Calculated properties

- rubidium aluminum sulfide (RbAlS$_2$) in Ama2, neutral S on the Al site (S$_{\mathrm{Al}}$), 48-atom simulation cell: HSE calculated largest gap near E$_F$ 2.185 eV, calculated energy of the lowest unoccupied state relative to the highest occupied state 1.270 eV, total spin moment per cell 1 μB, largest local spin magnetic moment μ$_{spin}$ 0.292 μB
- sodium palladium chloride (Na$_2$PdCl$_6$) in R$\bar{3}$: HSE06+D3 V/N 23.7 Å³ per atom
- K$_2$TeBr$_4$I$_2$ in C2/m: MACE-MPA-0 (machine-learned potential) bulk modulus B$_0$ 7 GPa
- (110)-oriented SnSTe surface in Imma, film 5.5 angstroms in thickness: HSE calculated smallest direct gap 0.960 eV
- Ga$_4$SnSb$_2$Se in I$\bar{4}$2m, S on the Sb site (S$_{\mathrm{Sb}}$), site fraction 1/8: HSE (remark: doubtful: it includes the strain energy of another functional's geometry) substitutional energy 0.29 eV
- sodium mercury tin selenide (Na$_2$HgSnSe$_4$) in I$\bar{4}$, (100) face, film 16.8 angstroms in thickness: r²SCAN E$_{vac}$ − E$_{CBM}$ 4.29 eV
- MoPd2Ge3 in Pmc21: HSE density of states within about 0.4 eV of the Fermi energy 0.237 states/eV per atom
- RhPd4Zn5 in P4/mmm, (101) surface, 5.9 Å film: GGA-PBEsol surface energy per unit area 1.94 J/m2
- intermetallic Mo$_4$Ru$_6$CoNi in Cm: r²SCAN heat of formation 0.15 eV atom⁻¹
- intermetallic Ni$_2$CuIn$_2$ in P3m1: HSE density of states within about 0.2 eV of the Fermi energy 0.424 states/eV per atom
- intermetallic Fe$_4$PtPd in F$\bar{4}$3m, Mn on the Fe site (Mn$_{\mathrm{Fe}}$), site fraction 1/16: PBEsol+DMFT max. long-lived d moment (PM state) 2.629 μB, maximum equal-time d-shell moment 3.066 μB
- (100)-oriented intermetallic CrIr$_2$Rh surface in I$\bar{4}$m2, film 7.5 angstroms in thickness: MS0 magnetic moment per atom 0.63 μB/atom